First-principles data

[GeCl4(OH)(H2O)]⁻ in aqueous solution, octahedral, S = 0 by B3LYP-D4/C-PCM with 12 explicit outer waters → d_avg(Ge–Cl) 2.343 Å, Ge–O(H) bond length (avg.) 1.847 Å, ⟨r(Ge–OH2)⟩ 1.953 Å, number of H-bonds donated to outer-shell waters 2, number of HOH···solute hydrogen bonds from the outer waters 6